Computed values

Within PBEsol on HSE06 geometries, the Zr_{Si}–O_{i} pair in low quartz (SiO2) (charge +2, spin 1, about C1 symmetry, nucleus: Zr with 5 O at 1.89 to 2.36 Å, part of the defect, 3.45 Å from the atom with the most spin) is found to have an integrated spin magnetization in the atom's Voronoi volume of 0.000 electrons. the gas-phase dissociative electron attachment e⁻ + SnH(SiH3) → Sn(SiH3)⁻ + H was studied in r2SCAN-D4//ωB97X-D3(BJ) (remark: not checked against measurements), where its thermodynamic threshold energy at 0 K equals 0.79 eV. Within ωB97M-V/SMD//B3LYP-D4, the fourth intermediate in the aqueous cleavage of the Si-N bond of Si(NHSiH3)2F-NHSiH3 (a cluster model of silicon nitride) by HF with HCl (3 further explicit waters, etchant at 1 mol/L, its parts already together, associative path; at this point: adduct) is found to have a Si(central)–N(leaving) Wiberg index of 0.43, a q_IAO(central Si) of 1.83 e, a partial charge on the leaving nitrogen from intrinsic atomic orbital analysis of -0.92 e and a WBI(Si–O, new bond) of 0.54. Within r2SCAN + a Boltzmann size-effect model, ZrNi2Si2 [#139] (single-crystalline, (101) top surface, I ∥ [010], specularity parameter p = 0 at all surfaces) (remark: not checked against measurements; its bulk resistivity comes from a calculation that missed its lab check) is found to have a thin-film resistivity at 295 K and 5 nm thickness of 30.3 μΩ cm, a thin-film resistivity at 295 K and 10 nm thickness of 22.7 μΩ cm and a thin-film resistivity at 295 K and 20 nm thickness of 19.0 μΩ cm. the gas-phase reaction HfCpCl3 + C6H5OH → Hf(OC6H5)Cl3 + CpH (second reactant: a molecular model of a phenolic hydroxyl; surface modeled: an oxidised carbon mask, or a resist) was studied in ωB97X-D3(BJ), where its reacting Hf-C bond length in reactant 1 equals 2.47 Å, its MBO(Hf–C) for the reacting bond in the first reactant equals 1.82, its Hf Hirshfeld charge (first reactant) equals 0.56 e, its length of the reacting H–O bond in the second reactant equals 0.96 Å and its Mayer bond order of the second reactant's reacting hydrogen–oxygen bond equals 0.96. An In atom (bonded to 5 O at 2.05 to 2.27 Å) in amorphous InGaZnO4 (cooled at 270 K/ps) (defect-free, quenched sample 7) was studied in LAK on r2SCAN geometries (remark: such values missed their lab check, which had only other elements; a learned potential made the glass), where its quadrupole coupling constant C_Q of ¹¹⁵In equals -190 MHz. Within transition-state theory with Eckart tunneling on ωB97M-V//ωB97X-D3(BJ), the gas-phase reaction Mo(MeCp)(CO)2(NO) + C6H5OH → Mo(OC6H5)(CO)2(NO) + MeCpH (second reactant: a molecular model of a phenolic hydroxyl; surface modeled: an oxidised carbon mask, or a resist; MeCpH: 1-methylcyclopentadiene) (remark: not checked against measurements) is found to have a log10 of the per-collision reaction probability at 100 °C in the high-pressure limit of -23.4, a log10 of the per-collision reaction probability at 200 °C in the high-pressure limit of -19.8, a log10 of the per-collision reaction probability at 300 °C in the high-pressure limit of -17.5 and a log10 of the per-collision reaction probability at 400 °C in the high-pressure limit of -15.9. Within rev-vdW-DF2, the reaction Mo(C6H6)* → Mo* + C6H6* on Mo/N-terminated β-Mo2N(001) (remark: DFT didn't follow the whole path) is found to have a length of the breaking Mo-C bond in the transition state of 2.83 Å, a rigid-slab imaginary frequency at the first-order saddle point, given as a positive number of 56 1/cm, a transition-state net Bader charge of the adsorbate of -0.71 e and a ZPE correction to Ea,fwd of -0.08 eV. SiHI3(ads) → SiHI2(ads) + I(ads) on Si-terminated NbSi2(10-12) was studied in r2SCAN+rVV10//rev-vdW-DF2 (remark: not checked against measurements; an adsorbate has partly split), where its reaction energy for separately adsorbed reactants and products equals -0.63 eV. Within r2SCAN+rVV10//rev-vdW-DF2, the surface reaction CH3NCH2O* + O* ⟶ CH3NCHO* + OH* on the Cu(111) slab (remark: the same calculation in rev-vdW-DF2 missed its lab check) is found to have an activation energy Ea (reference: reactants adsorbed separately) of 0.91 eV. Within ωB97M-V/C-PCM//B3LYP-D4, the aqueous cleavage of the Ti-O bond of Ti(OH)3-OTi(OH)3 (a cluster model of TiO2) by H3PO4 (3 further explicit waters, etchant at 1 mol/L, a path on which the metal first binds the new group) (remark: this method missed its lab check; includes the metal's uptake of water; the metal may hold too few waters; forms with a further bridge, which can be much lower, were left out) is found to have a G_rel of the reactant complex (RC) at 25 °C, with the infinitely separated reactants set to zero of 2.9 kJ mol⁻¹, a relative Gibbs energy of TS1 (Ti-O formation, 25 °C, separated reactants taken as zero) of 5.3 kJ mol⁻¹, a Gibbs free energy of the first intermediate (bond intact, new non-water ligand on the metal) relative to the separated reactants at 25 °C of -28.1 kJ mol⁻¹, a Gibbs free energy of TS2 (Ti–O bond formation) relative to the separated reactants at 25 °C of -6.8 kJ mol⁻¹, a G_rel of intermediate 2 after coordination of a new non-water ligand to the metal and before bond cleavage (25 °C, reference: separated reactants) of -39.9 kJ mol⁻¹ and a Gibbs free energy of TS3 (H transfer) relative to the separated reactants at 25 °C of 4.8 kJ mol⁻¹. a vacancy of Al at the 180° domain wall on (10-10) in wurtzite AlN (the zigzag inversion boundary IDB*, charge -3, one defect per 93 Å² of wall, wall moving held flat) was studied in LDA on r2SCAN+rVV10 geometries (remark: not checked against measurements), where its barrier to domain-wall motion in the defect-free reference, same wall area equals 2.976 eV. Within ωB97X-D3(BJ), the product complex of the gas-phase ligand exchange Al(CH3CH(CH3)O)(CH3)2 + Zn(C2H5)2 → Al(CH3CH(CH3)O)(C2H5)(CH3) + Zn(C2H5)(CH3) (spin singlet) is found to have a Zn–C distance (bond formed in the reaction) of 2.15 Å and a MBO(Zn–C) for the bond formed during the reaction of 0.59. Within RPA@PBEsol//r2SCAN+rVV10, the reaction OH(surface) + HF(g) → F(surface) + H2O(g) on amorphous HfO2 with 6.7 OH per nm², after replacing 5.0 OH per nm² by F (1.20 nm² cell) (remark: not checked against measurements; a rebuilt layer, which a real surface needn't reach; one patch of a glass that a learned potential made) is found to have an average reaction energy from zero to this coverage of -0.42 eV. Within rev-vdW-DF2, cyclo[CH(SiH2)CHCHCHCH](ads) → C5H5(ads) + SiH2(ads) over Co/Si-terminated CoSi (100) (remark: not checked against measurements) is found to have a reaction energy for separately adsorbed reactants and products of 0.46 eV. Within LDA, Mg and Ge co-doped wurtzite AlN (16.7% and 16.7% of cation sites, respectively) (zero stress, one Al32Mg8Ge8N48 special quasirandom structure (SQS)) (remark: the same calculation in r2SCAN+rVV10 missed its lab check) is found to have a high-frequency dielectric constant perpendicular to the c axis of 4.72 and a high-frequency dielectric constant parallel to the c axis of 4.94. Within r2SCAN+rVV10, BF3 adsorbed on H-terminated Si(111), with one H on each top Si atom (molecular adsorption, coverage 0.87 nm⁻²) is found to have a surface deformation energy of 0.01 eV, an adsorbate preparation energy of 0.00 eV, an interaction energy (E_int) of the distorted fragments, adsorbate and surface of -0.18 eV, a nonlocal dispersion contribution to the adsorption energy of -0.11 eV, a ΔZPE of adsorption of 0.01 eV and a harmonic wavenumber of the highest-frequency adsorbate mode of 1452 1/cm. A freestanding 1.12-nm-thick (111)-oriented thin film of RuAl [#221] (conduction along [10-1] at 300 K, 13 layers of atoms, each face ending in aluminum) was studied in RPBE on rescaled r2SCAN geometries (remark: not checked against measurements), where its ballistic conductance per unit width at E − EF = -0.2 eV equals 12.4 G₀/nm, its ballistic conductance per unit width at E − EF = -0.1 eV equals 11.2 G₀/nm, its ballistic conductance per unit width at E − EF = +0.1 eV equals 8.69 G₀/nm and its ballistic conductance per unit width at E − EF = +0.2 eV equals 7.42 G₀/nm. Within B2GP-PLYP-D3(BJ)//ωB97X-D3(BJ), the gas-phase dissociation Rh(acac)(C2H4) → Rh(acac) + C2H4 (acac: acetylacetonato) (remark: not checked against measurements; a ground state's spin is unsure) is found to have a ΔE_diss(0 K) of 2.09 eV. Within HSE06, O at an interstitial site in a-In2O3 (site geometry at q = 0: peroxide, O(1)–In 2.13, 2.21 Å, O(2)–In 2.18, 2.28 Å, EF = EC, ½O2 reference) (remark: a learned potential made the glass; not checked against measurements, and a related check on crystals missed; one site in one model) is found to have a defect formation energy E^f[X^q] for q = 0 of 0.65 eV and a defect formation energy E^f[X^q] for q = -2 of 0.03 eV. Within CCSD(T)//ωB97X-D3(BJ), the gas-phase dissociative ionization e⁻ + P(tBu)Cl2 → PCl2 + tBu⁺ + 2 e⁻ (remark: not checked against measurements) is found to have a thermodynamic threshold energy at 0 K of 9.65 eV. Within ωB97M-V//ωB97X-D3(BJ), the gas-phase dissociative electron attachment e⁻ + As(NMe2) → As⁻ + NMe2 (remark: not checked against measurements; a ground state's spin is unsure) is found to have a thermodynamic threshold energy at 0 K of 1.40 eV. Within r2SCAN-D4//ωB97X-D3(BJ), the reaction CH2FCF2(g) + e⁻ → C2HF3⁺(g) + H⁻(g) + e⁻ (parent molecule: 1,1,2-trifluoroethyl radical) (remark: not checked against measurements) is found to have a thermodynamic threshold energy at 0 K of 10.94 eV. Within PBEsol on r2SCAN+rVV10 geometries, a rutile TiO2/ZrO2 (100) superlattice (2 and 1 cation planes in turn, stress-free, space group Pnn2, the ideal rutile cell's axes) (remark: not checked against measurements; the rutile cell can't hold a distortion that may lower it) is found to have a ⟨Z*aa⟩ of O of -2.97 e, a mean Born effective charge Z*bb of O of -2.99 e and a mean Z*cc(O) of -3.26 e. Within rev-vdW-DF2, SiH2F2/C54-TiSi2(131) (Si/Ti-terminated, axis convention a < b < c) (remark: some starts fell apart, so it may be short-lived) is found to have a shortest adsorbate-to-substrate Si–Ti bond distance of 2.60 Å, a d_min(Si_ads-Si_surf) of 2.92 Å, a shortest adsorbate-to-substrate H–Ti bond distance of 1.84 Å, a longest F-Si bond length in the adsorbate of 1.62 Å and a longest Si-H bond length in the adsorbate of 1.65 Å. Within DD-PBE0 on HSE06 geometries, the V_{Al} defect in alpha-Al2O3 [#167] (charge -1, spin 1, about C1 symmetry, nucleus: Al with 6 O at 1.76 to 2.08 Å, 1.94 Å from the atom with the most spin, mean of 2 alike) (remark: the isotropic part lacks core polarization) is found to have an isotropic hyperfine parameter a for ²⁷Al of -7.75 MHz and a ²⁷Al dipolar hyperfine coupling b (A∥ = a_iso + 2b) of 0.69 MHz. Within CCSD(T)//ωB97X-D3(BJ), the gas-phase ion-pair formation e⁻ + WO2S → WO2⁺ + S⁻ + e⁻ (remark: not checked against measurements) is found to have a thermodynamic threshold energy at 0 K of 11.05 eV. Within r2SCAN+rVV10 with PBEsol's Born charges and ε∞, Sr2HfO4 (Ruddlesden-Popper) (stress-free, space group P42/ncm, the ideal Ruddlesden-Popper cell's axes a ≤ b, single domain at 0 K and fixed strain) is found to have a static relative permittivity along the a axis of 22.3, a zero-frequency dielectric constant for E ∥ b of 22.3 and an εc(0) of 14.0. an atomic S adsorbate on a free-standing single layer of MoS2 (0.72/nm² coverage) was studied in r2SCAN+rVV10 (remark: not checked against measurements), where its adsorption energy, negative when adsorption is favourable equals -2.02 eV. gaseous Cu(N2) (name: (dinitrogen)copper) was studied in binary-encounter-Bethe (BEB) theory on Hartree-Fock orbitals with an ωB97M-V threshold (remark: not checked against measurements; Hartree-Fock's electronic state may differ from DFT's), where its total electron-impact ionization cross section at 8 eV equals 0.104 Å², its total electron-impact ionization cross section at 10 eV equals 0.590 Å², its total electron-impact ionization cross section at 12 eV equals 0.991 Å², its total electron-impact ionization cross section at 15 eV equals 1.56 Å², its total electron-impact ionization cross section at 20 eV equals 2.59 Å² and its total electron-impact ionization cross section at 30 eV equals 4.29 Å². tetragonal (P4mm) PbTiO3(001) sandwiched between short-circuited Cr(001) electrodes (17 cation planes with PbO outermost, Cr in the bcc structure strained to the film's in-plane cell, sharp-interface monodomain model) was studied in LDA on r2SCAN+rVV10 geometries (remark: the same calculation in HSE06 missed its lab check; carriers spilled into the film in r2SCAN+rVV10, so barriers and fields reflect a pinned band edge, not the interface), where its Schottky barrier for electrons ΦBn (P away from the contact) equals -0.15 eV, its electron Schottky barrier height with polarization pointing toward the interface equals 0.00 eV, its hole barrier height for polarization directed away from the interface equals 1.79 eV and its hole barrier height for polarization directed toward the interface equals 1.64 eV. Within detailed balance with unit sticking on rev-vdW-DF2, Al(C2H5)I2 adsorbed on Al-terminated γ-TiAl(110) (remark: this method missed its lab check on binding energies; some starts fell apart, so it may be short-lived) is found to have a log10 of the rate constant for desorption in s⁻¹ at 200 °C of -2.4, a log10 of the rate constant for desorption in s⁻¹ at 300 °C of 1.1 and a log10 of the rate constant for desorption in s⁻¹ at 400 °C of 3.5.